| Formula | Symmetry | Method | Remark | Photon energy hν at the 1 per micron onset of direct absorption [eV] | Computed onset energy in excess of the band gap E<sub>g</sub> [eV] | Photon energy hν at the 10 per micron onset of direct absorption [eV] | Coefficient of direct absorption for 589 nm light [per μm] | η<sub>max</sub> of an ideal 0.5 μm thick solar cell (direct transitions only) [%] |
|---|---|---|---|---|---|---|---|---|
| ThK<sub>2</sub>Cl<sub>8</sub> | C2/m | r²SCAN+rVV10 shifted to the HSE06 gap | - | 4.54 | 0.12 | 4.77 | 0.00 | 0.0 |
| Cs<sub>4</sub>Mo<sub>5</sub>O<sub>22</sub>P<sub>2</sub> | C222<sub>1</sub> | r²SCAN shifted to the HSE06 gap | - | 4.88 | 0.09 | 5.19 | 0.00 | 0.0 |
| GdKRb<sub>2</sub>I<sub>6</sub> | C2 | r²SCAN+rVV10 shifted to the HSE06 gap | - | 4.43 | 0.24 | 5.44 | 0.00 | 0.0 |
| CuSrLiF<sub>6</sub> | P312 | r²SCAN shifted to the HSE06 gap | - | 4.57 | 0.43 | 4.69 | 0.00 | 0.0 |
| C<sub>12</sub>H<sub>8</sub>FeN<sub>2</sub> | P2<sub>1</sub>/m | r²SCAN+rVV10 shifted to the HSE06 gap | - | 4.43 | 0.05 | 4.72 | 0.00 | 0.0 |
| SrMg2V2O8 | I41cd | r²SCAN shifted to the HSE06 gap | - | 5.29 | 0.07 | 5.31 | 0.00 | 0.0 |
| TaScPtO<sub>6</sub> | P4<sub>2</sub>nm | r²SCAN shifted to the HSE06 gap | - | 3.15 | 0.48 | 3.93 | 0.00 | 2.7 |
| C<sub>7</sub>H<sub>3</sub>BrFNO<sub>3</sub> | P2<sub>1</sub> | r²SCAN+rVV10 shifted to the HSE06 gap | - | 3.56 | 0.01 | 3.79 | 0.00 | 1.0 |
| HgAg<sub>2</sub>GeF<sub>8</sub> | P2/m | r²SCAN shifted to the HSE06 gap | - | 3.28 | 0.40 | 5.02 | 0.00 | 2.6 |
| SnPaLi<sub>2</sub>Cl<sub>8</sub> | P-1 | r²SCAN+rVV10 shifted to the HSE06 gap | - | 4.74 | 1.44 | 5.96 | 0.00 | 0.2 |
| Li2InIO6 | R3 | r²SCAN shifted to the HSE06 gap | - | 3.97 | 0.51 | 4.69 | 0.00 | 0.3 |
| HfIn<sub>2</sub>BaF<sub>8</sub> | P2/m | r²SCAN shifted to the HSE06 gap | - | 3.81 | 0.77 | 3.99 | 0.00 | 0.5 |
| C<sub>12</sub>H<sub>12</sub>F<sub>3</sub>NO<sub>3</sub>S | P1 | r²SCAN+rVV10 shifted to the HSE06 gap | - | 5.02 | 0.00 | 5.02 | 0.00 | 0.0 |
| ordered Cs<sub>0.5</sub>Na<sub>0.5</sub>BBr<sub>4</sub> | P-3 | r²SCAN+rVV10 shifted to the HSE06 gap | - | 6.06 | 0.11 | 6.30 | 0.00 | 0.0 |
| VZn<sub>2</sub>O<sub>4</sub> | P4<sub>1</sub>22 | r²SCAN+U shifted to the HSE06 gap | - | 2.82 | 0.07 | 4.00 | 0.00 | 5.3 |
| NaCdBF<sub>6</sub> | C2 | r²SCAN shifted to the HSE06 gap | - | 7.22 | 0.90 | 7.66 | 0.00 | 0.0 |
| CuNaF<sub>4</sub> | Cmc2<sub>1</sub> | r²SCAN shifted to the HSE06 gap | - | 3.63 | 0.01 | 3.91 | 0.00 | 0.8 |
| CaSeO3 | P21/c | r²SCAN+rVV10 shifted to the HSE06 gap | - | 6.00 | 0.34 | 6.30 | 0.00 | 0.0 |
| orthorhombic Ag2SO4 | Fddd | r²SCAN shifted to the HSE06 gap | - | 4.10 | 1.09 | 6.12 | 0.00 | 0.3 |
| CmHBr<sub>2</sub> | P6<sub>3</sub>/mmc | r²SCAN+rVV10 shifted to the HSE06 gap | - | 4.53 | 0.08 | 4.71 | 0.00 | 0.0 |
| RuCoLi<sub>4</sub>O<sub>6</sub> | C2 | r²SCAN+U shifted to the HSE06 gap | - | 2.82 | 0.06 | 2.96 | 0.00 | 6.5 |
| Cs6NiSi2S8 | P-1 | r²SCAN+rVV10 shifted to the HSE06 gap | - | 4.16 | 1.07 | 4.84 | 0.00 | 1.1 |
| Sn<sub>3</sub>Mg<sub>2</sub>O<sub>8</sub> | P6<sub>3</sub>mc | r²SCAN shifted to the HSE06 gap | - | 4.15 | 0.19 | 5.36 | 0.00 | 0.0 |
| ErSm<sub>2</sub>K<sub>3</sub>S<sub>6</sub> | C2/m | r²SCAN+rVV10 shifted to the HSE06 gap | 4f levels left out | 3.78 | 0.61 | 3.88 | 0.00 | 0.3 |